Q: What does rSCAN give for rock-salt InN (fixed ScN cell)?
A: The computed energy band gap is 1.10 eV.
As measured, unstrained InN (P63mc) has a band gap of 0.7 eV (approximate).

Task: estimate the PBE result for GeGa2Te4 in R-3m (+3% uniaxial strain parallel to [0001]).
Answer: computed energy band gap 0.00 eV

Q: What does r²SCAN give for ordered Si0.5Ge0.5 in P6_3/mmc?
A: The volume is 17.9 A^3/atom.

Q: What does EAM (force field) give for NiCu in Cmmm (at 3 GPa)?
A: The volume is 11.3 A^3/atom.

Q: What does LAK give for GaAlNAs in P3m1 (fixed GaAlNP cell)?
A: The D(E) averaged from about 0.2 eV below to about 0.2 eV above EF is 0.043 states/eV per atom.

Task: estimate the PBEsol result for ordered PbSe0.5Te0.5 in P3m1.
Answer: volume 38.6 A^3/atom

Q: What does PW91 give for KOs2S6 in Fd-3m (remark: doubtful: it includes the strain energy of another functional's geometry)?
A: The formation energy per atom is -0.10 eV atom⁻¹.

Task: estimate the r²SCAN result for YB3O6 in Ibam (+2.4% biaxial strain in the (100) plane, other dimensions held).
Answer: mean nearest-neighbour distance 1.488 Å, minimum first-shell distance around B 1.342 Å and longest center-to-vertex distance in the B coordination polyhedron 1.473 Å